Calculated properties

Task: estimate the r2SCAN meta-GGA result for Au$_6$CuSnSr$_2$ (C2/m).
Answer: σ$_{abs}$/V for a small spherical nanoparticle in water at λ = 400–700 nm 26 μm²/μm³ and σ$_{abs}$/V for a small spherical nanoparticle in water at λ = 700–1350 nm 4.5 μm²/μm³

Q: What does r²SCAN+rVV10 give for Ba$_6$I$_3$PSe$_2$ (C2/m)?
A: The I 5p orbital occupancy per atom is 5.7 and the occupied I 5p band center relative to the Fermi level is -5.51 eV.

Task: estimate the r2SCAN meta-GGA result for ordered WMnFeGa$_{0.5}$Al$_{0.5}$ (P$\bar{4}$m2).
Answer: imaginary part of the interband dielectric function at 0.5 eV 69, imaginary part of the interband dielectric function at 0.75 eV 50, imaginary part of the interband dielectric function at 1 eV 37, imaginary part of the interband dielectric function at 1.25 eV 33, imaginary part of the interband dielectric function at 1.5 eV 31 and imaginary part of the interband dielectric function at 2 eV 24

Q: What does HSE06 hybrid DFT give for Br$_8$CdCo$_2$Cs (R$\bar{3}$)?
A: The max. abs. magnetic moment per Co atom (within atomic spheres) is 2.69 Bohr magnetons and the max. abs. magnetic moment per Br atom (within atomic spheres) is 0.19 Bohr magnetons.

Task: estimate the r²SCAN+rVV10 result for HfTe4Cl6 (P-1).
Answer: formation energy per atom -1.18 eV atom⁻¹

Task: estimate the HSE06 hybrid DFT result for NiMnTi2O6 (R3).
Answer: calculated smallest direct band-gap energy E$_g$,dir 3.42 eV

Q: What does r2SCAN meta-GGA give for Al$_{11}$Sr$_3$ (Immm)?
A: The imaginary part of the interband dielectric function at 3 eV is 17 and the imaginary part of the interband dielectric function at 5 eV is 3.3.

Q: What does r2SCAN meta-GGA give for Ca2La3N4 (C2/m)?
A: The electric field gradient V$_{zz}$ at Ca is -2.65 ×10²¹ V/m², the Ca-site field-gradient asymmetry parameter is 0.57, the absolute value of eQV_zz/h at the calcium nucleus is 2.61 MHz and the highest ν$_{NQR}$(Ca) is 0.541 MHz.

Task: estimate the r²SCAN+rVV10 shifted to the HSE06 gap result for Ra2GaGeN (P21/m).
Answer: calculated energy difference ΔE (absorption onset minus band gap) 0.27 eV, photon energy hν at the 10 per micron onset of direct absorption 1.02 eV, direct absorption coefficient at 589 nm 29 per μm and ideal solar cell efficiency η (thickness L = 0.5 μm, direct absorption) 11.5 %

Task: estimate the r2SCAN meta-GGA result for CrTa$_3$W$_4$ (P4/mmm).
Answer: calculated band gap 0.00 eV

Task: estimate the r2SCAN meta-GGA result for GeTiW (Pnma).
Answer: unscreened Drude plasma frequency ħω_p 3.31 eV, minimum principal-axis bare plasma energy ħω_p,min 2.83 eV, lowest plasmon frequency 20.77 eV, total solar absorptance of an opaque surface 44 %, luminous transmittance of a 10 nm thick film 20 % and width of the energy range where the principal components of Re ε differ in sign 0.00 eV

Task: estimate the r2SCAN meta-GGA result for AlGa$_3$Sr (I4mm).
Answer: electric field gradient V$_{zz}$ at Sr 1.59 ×10²¹ V/m², Sr-site field-gradient asymmetry parameter 0.00, absolute value of eQV_zz/h at the strontium nucleus 11.8 MHz, highest ν$_{NQR}$(Sr) 1.96 MHz, electric field gradient V$_{zz}$ at Al -0.83 ×10²¹ V/m² and Al-site field-gradient asymmetry parameter 0.00

Q: What does r²SCAN+rVV10 give for 1T-tantalum(IV) selenide?
A: The elastic modulus c$_{11}$ is 149 GPa, the elastic modulus c$_{12}$ is 26.9 GPa, the elastic modulus c$_{13}$ is 13.7 GPa, the elastic modulus c$_{33}$ is 47.6 GPa, the elastic modulus c$_{44}$ is 14.8 GPa and the elastic modulus c$_{14}$ is -5.8 GPa.

Task: estimate the HSE06 hybrid DFT result for Na2SrCdAs2 (Pmc21).
Answer: calculated band gap 0.72 eV

Q: What does r2SCAN meta-GGA give for BaCu$_2$GaSe$_4$ (I$\bar{4}$2m)?
A: The formation energy per atom is -0.88 eV atom⁻¹.

Q: What does r2SCAN meta-GGA give for Co$_2$SbTe$_3$ (Pm)?
A: The volume is 21.6 Å³ per atom.